Simulation summary

rev-vdW-DF2//r2SCAN+rVV10 run on GaN(0001), with OH on three in four of the top Ga atoms and H2O on the rest, after replacing 2.9 OH per nm² by F, reaction OH(surface) + 1/2 F2(g) → F(surface) + 1/2 O2(g) + 1/2 H2(g), 1.05 nm² cell (remark: not checked against measurements; the polar slab has an unscreened field; the starting surface has a lower form) finished: coverage-averaged reaction energy, 0 → this coverage = -0.58 eV
HISS run on O vacancy with added F near the interface of HfO2/SiO2 on Si0.75Ge0.25(001) strained to Si, within the amorphous SiO2 network, 0.1 Å beyond interface 1, where the upper (001) surface of Si0.75Ge0.25 joins it (remark: one site in one model; shallow levels aren't counted) finished: stable charge state at the VBM of Si0.75Ge0.25 = 1 e, equilibrium charge state with EF at the conduction band edge of Si0.75Ge0.25 = -1 e
transition-state theory on rev-vdW-DF2//r2SCAN+rVV10 run on amorphous SiO2 surface bearing 4.1 OH groups per nm², reaction O-H* + Ru(tmm)(CO)3 → O-Ru(CO)3(tmm·H)* (Ru(tmm)(CO)3 = tricarbonyl(trimethylenemethane)ruthenium) at a full inhibitor layer of butylphosphonic acid (bound by BuPO3H2 + OH* → PC4H10O3* + H2O; 3.4 per nm²), less one molecule per cell,, 10 Pa gas pressure, 1.45 nm² cell (remark: not checked against measurements; one patch of a glass that a learned potential made; the slab has a lower form; with estimated vibrations) finished: decadic logarithm of the rate coefficient in s⁻¹ for reaction out of the adsorbed state at 250 °C = -4.4
r2SCAN with semicore states run on amorphous In-Ga-Zn-O (In:Ga:Zn = 1:3:2), Ga atom (bonded to 4 O at 1.80 to 1.86 Å) (the higher in coupling of 2 such), defect-free, melt-quenched sample 4 (remark: such values missed their lab check; a learned potential made the glass) finished: ⁷¹Ga quadrupole coupling constant (C_Q) = 21.5 MHz
PBE0-D3(BJ)//ωB97X-D3(BJ) run on dissociative electron ionisation of an isolated TaHCl4 molecule giving neutral TaCl4, H⁺ and 2 outgoing electrons (remark: not checked against measurements) finished: thermodynamic threshold energy at 0 K = 16.03 eV
optB88-vdW//rev-vdW-DF2 run on elementary step *SiN → *N + *Si on Rh(111) (remark: not checked against measurements) finished: ΔE_rxn (species adsorbed separately) = -0.49 eV
HSE06-D3(BJ)//r2SCAN+rVV10 run on amorphous Si3N4 with 4.3 NH2 and 4.3 NH per nm², tetrakis(dimethylamido)zirconium adsorbed, 1.16 nm² cell (remark: not checked against measurements; one patch of a glass that a learned potential made; the slab has a lower form) finished: energy of molecular adsorption, with negative values meaning bound = -1.31 eV
r2SCAN run on near-interface V_N in a pseudomorphic Al0.5Ga0.5N/GaN(0001) heterostructure, GaN (000-1) N-face against Al0.5Ga0.5N, interface 2, 6.2 Å into GaN, site bonded to 4 Ga (remark: one site in one model; shallow levels aren't counted) finished: stable charge state q for EF anywhere in the GaN band gap = 1 e
r2SCAN+rVV10 run on rock salt GaN with Sc on 12.5% of the cation sites, stress-free, one quasi-random Ga42Sc6N48 cell finished: volume per cation site = 19.19 Å3
B3LYP-D4/C-PCM with no outer waters run on [SnCl3(OH)3]2- (solvent: water), singlet octahedral complex finished: minimum bond length r_min(Sn–Cl) = 2.519 Å, longest Sn–Cl bond distance = 2.553 Å, d_min(Sn–OH) = 2.056 Å, max. tin–hydroxide bond length r(Sn–OH) = 2.061 Å
r2SCAN run on amorphous ternary oxide containing indium and gallium in a mole ratio of 3 to 1, O atom (bonded to 2 In and 1 Ga; 3.58 Å from the defect) at interstitial H (charge +1; as a hydroxyl; nearest metals In at 2.6 Å, In at 2.7 Å, In at 2.8 Å, In at 2.9 Å and In at 3.0 Å) (remark: such values missed their lab check; a learned potential made the glass; includes a lasting rearrangement of the glass) finished: oxygen-17 quadrupolar coupling C_Q = 4.70 MHz, quadrupolar asymmetry parameter ηQ = 0.68
harmonic transition-state theory on optB88-vdW//rev-vdW-DF2 run on the reaction CH2C(O)CHC(C)O* → CHC(O)CHC(C)O* + H* on Mo(111) (remark: the same calculation in rev-vdW-DF2 missed its lab check on barriers) finished: log10 of the forward rate coefficient in s⁻¹ at 200 °C = 2.6, log10 of the forward rate coefficient in s⁻¹ at 300 °C = 4.5, log10 of the forward rate coefficient in s⁻¹ at 400 °C = 5.9, lg(k_rev/s⁻¹) at 300 °C, site-normalised, unit coverages = 4.2
rev-vdW-DF2 run on 5-layer stack of BN in Ab Bc Ab Ba Cb stacking, stacking listed bottom to top, anions in uppercase (remark: not checked against measurements) finished: calculated bandgap = 4.1 eV
ωB97X-D3(BJ) run on product complex of the gas-phase reaction Si(CH3)3(OCH3) + Si(OH)(OSiH3)3 → Si(CH3)3(OSi(OSiH3)3) + CH3OH, singlet; second reactant: a molecular model of a lone silanol; surface modeled: silica finished: d(Si–O) for the bond broken by the reaction = 4.07 Å, Si–O Mayer BO (bond cleaved in the reaction) = 0.00, d(H–O) for the bond broken by the reaction = 2.10 Å, H–O Mayer BO (bond cleaved in the reaction) = 0.02, distance between the Si and O atoms that become bonded in the reaction = 1.67 Å, Mayer bond order of the new Si–O bond made by the reaction = 1.01
rev-vdW-DF2 run on CNH2* → NH2* + C* on Si-terminated NbSi2(10-12) (remark: this method missed its lab check; the surface itself rearranges) finished: forward barrier Ea,fwd, referenced to the adsorbed reactant = 1.15 eV
HSE06 on r2SCAN geometries run on amorphous In-Zn oxide (In:Zn = 5:1), H atom (of a hydroxyl; nearest O at 1.002 and 1.72 Å; its O has In at 2.10 Å (which has 4 O), In at 2.29 Å (6 O), In at 2.38 Å (6 O)) at interstitial H (charge +1; as a hydroxyl; nearest metals In at 2.5 Å, In at 2.7 Å, In at 2.8 Å, In at 2.8 Å and In at 2.9 Å) (remark: such values missed their lab check, which had only other elements; a learned potential made the glass) finished: ²H C_Q = 0.191 MHz, quadrupolar asymmetry parameter ηQ = 0.04
r2SCAN on r2SCAN+rVV10 geometries run on Ru(0001), with a quarter layer of O in hcp hollows (2×2), surface Ru atom (bonded to 9 Ru, and to F of the adsorbate; 1.2 Å below the adsorbate-free surface's top heavy atom) beside reacted NF3 (split into FN (on Ru) and 2 × F (on Ru)), coverage 0.99 per nm² (remark: other products may be lower) finished: ground-state partial charge on Ru from Bader analysis = 0.35 e, final-state partial charge on Ru from Bader analysis, including the charge of the core hole = 0.02 e
HSE06 on r2SCAN geometries run on amorphous In-Ga-Zn oxide (In:Ga:Zn = 3:1:2), O atom (bonded to 2 In, 1 Ga and 1 Zn; 3.48 Å from the defect) at an O vacancy (charge 0; the missing O was bonded to 1 In, 1 Ga and 2 Zn; nearest metals Ga at 1.8 Å, Zn at 1.9 Å, Zn at 2.4 Å, In at 2.5 Å and In at 3.4 Å) (remark: such values missed their lab check; a learned potential made the glass) finished: oxygen-17 quadrupolar coupling C_Q = 4.19 MHz
r2SCAN+rVV10 run on Si(100)-(2×1), with one H on each dimer atom, MoO2Cl2 adsorbed, 1.18 nm² cell (remark: a lower, reacted state exists) finished: shortest distance from the molecule's Mo to the surface's H = 2.64 Å
r2SCAN+rVV10//rev-vdW-DF2 run on loss of one H atom from adsorbed CH3CH(CH3)NC(CH2)NCH(CH3)CH3 to the Ni/Si-terminated NiSi(111) surface, leaving CH3CH(CH3)NC(CH2)NC(CH3)CH3* and H* (remark: the same calculation in rev-vdW-DF2 missed its lab check; the barrier may be too low, as DFT didn't follow the whole path) finished: forward barrier Ea,fwd, referenced to the adsorbed reactant = 1.32 eV
RPBE run on the Al adatom on Al-terminated CsCl-type NiAl(111), ideal cut, lowest-energy termination (remark: not checked against measurements; this ideal face wouldn't be stable in equilibrium) finished: effective formation energy (stoichiometric bulk reference, 300 °C) = 0.44 eV
HISS run on an O vacancy near the interface of HfO2/SiO2 on Si(001), 0.1 Å into the amorphous HfO2 from interface 2, the first interface of SiO2 with HfO2, at a site bonded to 2 Hf + 1 Si (remark: one site in one model; a nearby site is lower; a lower state of another sort isn't counted; the defect moves or rebonds away from this site; not converged with the cell's size; the same calculation in HSE06 missed its lab check) finished: defect effective U parameter centered on charge state 0 = 1.59 eV
PBEsol run on Nd-substituted GaN in the rocksalt structure (Nd cation-site fraction 4.17%), zero external stress, random alloy modelled by one Ga46Nd2N48 SQS (remark: the same calculation in r2SCAN+rVV10 missed its lab check) finished: total energy difference with respect to the wurtzite phase = 802.6 meV per formula unit
DD-PBE0 on HSE06 geometries run on diamond (C), lattice vacancy paired with As at a substitutional site, charge 0, spin 1/2, about C2h symmetry, nucleus: C with 4 C at 1.52 to 1.56 Å, 1.52 Å from the atom with the most spin, mean of 4 alike finished: isotropic ¹³C hyperfine coupling constant = -5.44 MHz, b(¹³C) (where A∥ = a + 2b) = 1.89 MHz, spin density integrated over the atom's Voronoi cell = 0.008 electrons